The etch step (*O)3SiH + HF(g) → (*O)3SiF + H2(g) (HF replacing H) on α-cristobalite SiO2(101) with 4.9 Si-H per nm² (supercell cross-section 1.63 nm²) was studied in HSE06-D3(BJ)//r2SCAN+rVV10 (remark: not checked against measurements), where its initial-state adsorption energy E$_{ad}$ (negative for binding) equals -0.26 eV, its energy of the separated products relative to the separated reactants equals -1.33 eV, its ΔE (separated reactants → adsorbed products) equals -1.40 eV and its desorption energy E$_{des}$ of the volatile product equals 0.08 eV.

Within rev-vdW-DF2//r2SCAN+rVV10, the etch step (*Ge)(*Si)SiF2 + HF(g) → (*Si)SiF3 + *GeH (HF breaking the Si-Ge back bond; once the site has reacted with 1 F2; Ge in place of one of the site's Si neighbours) on Si(100)-(2×1):F with one F on each dimer atom (1.18 nm^2 surface supercell) (remark: not checked against measurements) is found to have a binding energy of the reactant on the surface before reaction (negative if bound) of -0.28 eV and a reaction energy referenced to the separated reactants of -0.98 eV.